Simulation summary

| Formula | Symmetry | System | Method | Remark | Defect formation energy with E$_{F}$ halfway between the VBM and CBM [eV] |
|---|---|---|---|---|---|
| w-AlN | - | $\mathrm{Au_{Al}}$ defect, growth conditions giving the lowest defect formation energy | r2SCAN with HSE06 band edges | - | 5.88 |
| tetragonal LiCuO | I4/mmm | $\mathrm{O_{i}}$ defect, growth conditions giving the lowest defect formation energy | r2SCAN with HSE06 band edges | further charges may be stable | 1.09 |
| tetragonal AgZn$_{2}$GaSe$_{4}$ | I$\bar{4}$2m | $\mathrm{V_{Zn}}$ defect, growth conditions giving the lowest defect formation energy | r2SCAN with HSE06 band edges | - | 0.89 |
| monoclinic NdCuS$_{2}$ | P2$_{1}$/c | $\mathrm{Mg_{Nd}}$ defect, growth conditions giving the lowest defect formation energy | r2SCAN with HSE06 band edges | - | 0.80 |
| wurtzite CdTe | P6$_{3}$mc | $\mathrm{Sb_{Te}}$ defect, growth conditions giving the lowest defect formation energy | r2SCAN+rVV10 with HSE06 band edges | further charges may be stable | 0.61 |
| monoclinic Mg$_{5}$CdO$_{6}$ | C2/m | $\mathrm{Al_{Mg}}$ defect, Wyckoff site 2a, (x, y, z) = (0, 0, 0), atomic chemical potentials minimizing the defect formation energy | r2SCAN with HSE06 band edges | - | 0.40 |
| monoclinic Sr$_{2}$Bi$_{2}$O$_{2}$S$_{3}$ | C2/m | $\mathrm{N_{S}}$ defect, 4i site at (0.37, 0, 0.29), under the growth conditions most favorable for the defect | r2SCAN with HSE06 band edges | - | 3.22 |
| NdBi2O4I | P4/mmm | Zr on Nd's site, in the growth that favours it most | r2SCAN with HSE06 band edges | further charges may be stable | -0.07 |
| YScSe3 | C2/m | F on Se's site, site 4i at 0.25 0 0.74, in the growth that favours it most | r2SCAN+rVV10 with HSE06 band edges | - | 0.43 |
| Cu2Ga2SeS3 | C2 | interstitial H, in the growth that favours it most | r2SCAN with HSE06 band edges | further charges may be stable | 1.97 |
| orthorhombic CsSmSiS$_{4}$ | P2$_{1}$2$_{1}$2$_{1}$ | $\mathrm{H_{i}}$ defect, growth conditions giving the lowest defect formation energy | r2SCAN+rVV10 with HSE06 band edges | - | 1.61 |
| stannite Cu$_{2}$HgGeS$_{4}$ | - | $\mathrm{V_{Cu}}$ defect, growth conditions giving the lowest defect formation energy | r2SCAN with HSE06 band edges | - | 0.27 |
| orthorhombic Ba$_{3}$Ti$_{2}$O$_{7}$ | Fmm2 | $\mathrm{F_{O}}$ defect, 8c site (0, 0.19, 0.51), most favorable growth conditions for this defect | r2SCAN with HSE06 band edges | further charges may be stable | -1.61 |
| triclinic Ca$_{4}$P$_{6}$O$_{19}$ | P$\bar{1}$ | $\mathrm{Mg_{Ca}}$ defect, 2i site at (0.03, 0.18, 0.15), under the growth conditions most favorable for the defect | r2SCAN with HSE06 band edges | - | 0.49 |
| theta-Al2O3 | C2/m | interstitial O, in the growth that favours it most | r2SCAN with HSE06 band edges | further charges may be stable | 3.48 |
| tetragonal Cd$_{2}$OSe | I$\bar{4}$2d | $\mathrm{V_{O}}$ defect, growth conditions giving the lowest defect formation energy | r2SCAN with HSE06 band edges | further charges may be stable | -0.25 |